Simulation summary

1. single W adatom on Mo(110) with 0.25 ML Al substituted into the top layer: transition-state theory on PBEsol with r2SCAN+rVV10's prefactor (remark: not checked against measurements; the added element's arrangement is assumed) single-path hopping rate in the most favourable direction at 25 °C 2e-16 s⁻¹, single-path hopping rate in the most favourable direction at 100 °C 8.4e-11 s⁻¹, single-path hopping rate in the most favourable direction at 250 °C 0.00021 s⁻¹, single-path hopping rate in the most favourable direction at 400 °C 0.75 s⁻¹
2. one adsorbed Au atom on an Cu(111) substrate: transition-state theory on PBEsol with r2SCAN+rVV10's prefactor (remark: the same calculation in r2SCAN+rVV10 missed its lab check on barriers; only a scale, as the barrier is under 3 kT) single-path hopping rate in the most favourable direction at 25 °C 1e+11 s⁻¹, single-path hopping rate in the most favourable direction at 100 °C 1.6e+11 s⁻¹, single-path hopping rate in the most favourable direction at 250 °C 2.9e+11 s⁻¹, single-path hopping rate in the most favourable direction at 400 °C 3.9e+11 s⁻¹
3. single Cu adatom on Co(0001) with 0.25 ML Cr substituted into the top layer: transition-state theory on r2SCAN+rVV10 with RPBE's prefactor (remark: not checked against measurements; the added element's arrangement is assumed) single-path hopping rate in the most favourable direction at 25 °C 14000 s⁻¹, single-path hopping rate in the most favourable direction at 100 °C 610000 s⁻¹, single-path hopping rate in the most favourable direction at 250 °C 4.5e+07 s⁻¹, single-path hopping rate in the most favourable direction at 400 °C 4.9e+08 s⁻¹
4. Ru/Ir(2 ML)/Ru(0001) with the overlayer pseudomorphic, single adatom: transition-state theory on PBEsol with r2SCAN+rVV10's prefactor (remark: not checked against measurements; functionals disagree on its spin; the added element's arrangement is assumed) single-path hopping rate in the most favourable direction at 25 °C 150000 s⁻¹, single-path hopping rate in the most favourable direction at 100 °C 4.2e+06 s⁻¹, single-path hopping rate in the most favourable direction at 250 °C 1.9e+08 s⁻¹, single-path hopping rate in the most favourable direction at 400 °C 1.6e+09 s⁻¹
5. isolated W adatom on W(110) with 0.25 ML of Cu substituted into the surface layer: transition-state theory on r2SCAN+rVV10 (remark: not checked against measurements; the added element's arrangement is assumed) single-path hopping rate in the most favourable direction at 25 °C 2.7e-08 s⁻¹, single-path hopping rate in the most favourable direction at 100 °C 0.00028 s⁻¹, single-path hopping rate in the most favourable direction at 250 °C 11 s⁻¹, single-path hopping rate in the most favourable direction at 400 °C 3700 s⁻¹
6. a single Ru adatom on Rh(111) under 3% of biaxial tension: transition-state theory on r2SCAN+rVV10 with PBEsol's prefactor (remark: not checked against measurements; functionals disagree on its spin; the slab's magnetism may be an artefact) single-path hopping rate in the most favourable direction at 25 °C 1.2e+09 s⁻¹, single-path hopping rate in the most favourable direction at 100 °C 6.5e+09 s⁻¹, single-path hopping rate in the most favourable direction at 250 °C 4.3e+10 s⁻¹, single-path hopping rate in the most favourable direction at 400 °C 1.2e+11 s⁻¹
7. single adsorbed Ir atom on Ir(111) with N coadsorbed at 0.25 ML: transition-state theory on r2SCAN+rVV10 (remark: not checked against measurements; the search for paths was incomplete; a lower route may have been missed; the added element's arrangement is assumed) single-path hopping rate in the most favourable direction at 25 °C 0.0031 s⁻¹, single-path hopping rate in the most favourable direction at 100 °C 3.3 s⁻¹, single-path hopping rate in the most favourable direction at 250 °C 9200 s⁻¹, single-path hopping rate in the most favourable direction at 400 °C 750000 s⁻¹
8. lone cobalt adatom on a pseudomorphic Mo monolayer film on Ta(110): transition-state theory on r2SCAN+rVV10 (remark: not checked against measurements; the added element's arrangement is assumed) single-path hopping rate in the most favourable direction at 25 °C 140000 s⁻¹, single-path hopping rate in the most favourable direction at 100 °C 3.7e+06 s⁻¹, single-path hopping rate in the most favourable direction at 250 °C 1.5e+08 s⁻¹, single-path hopping rate in the most favourable direction at 400 °C 1.2e+09 s⁻¹
9. one adsorbed O atom on an Ag(111) substrate: transition-state theory on RPBE with r2SCAN+rVV10's prefactor (remark: the same calculation in r2SCAN+rVV10 missed its lab check on barriers) single-path hopping rate in the most favourable direction at 25 °C 5.9e+07 s⁻¹, single-path hopping rate in the most favourable direction at 100 °C 6.3e+08 s⁻¹, single-path hopping rate in the most favourable direction at 250 °C 9.2e+09 s⁻¹, single-path hopping rate in the most favourable direction at 400 °C 4.1e+10 s⁻¹